First-principles data

With r²SCAN molecular dynamics, we obtain for the recoil ejection of GeHSiCl3 from the surface of (2×1)-reconstructed Si0.5Ge0.5(100) surface with one H bonded to each dimer atom and 3.3 HCl per nm² added afterward (GeHSiCl3 given a 9.963 eV kick as a whole normal to and out of the surface, 1 Ge-Ge and 1 Ge-Si bonds to the surface, Ge lying 3.46 Å below the top atom, 1.22 nm² lateral cell, 0 K, one MD run) a maximum slab-atom displacement d_max as the GeHCl3Si clears the surface of 0.56 Å.
Calculations on the recoil ejection of HfF5 from the surface of rearranged form of amorphous HfO2 with F, then modified (O replaced by 2 F: 3.3 per nm²) (HfF5 (bridging ligands included) given a 15.99 eV kick normal to and out of the surface, 1 Hf-O, 1 Hf-F and 4 F-Hf bonds to the surface, Hf lying 2.21 Å below the top atom, 1.19 nm² lateral cell, 0 K, one MD run) with r²SCAN molecular dynamics (remark: may be off, as the trajectory didn't conserve energy well; a learned potential made the glass) yield a maximum slab-atom displacement d_max as the HfF5 clears the surface of 1.70 Å.